The reaction Mn* + SMe2(g) → Mn(SMe2)* at a top Mn atom (originally bonded to 5 Cl) on MnCl2(10-14) surface (1.58 nm^2 surface supercell) was studied in rev-vdW-DF2//r2SCAN+rVV10 (remark: not checked against measurements), where its reaction energy of the ligand's uptake equals -0.90 eV.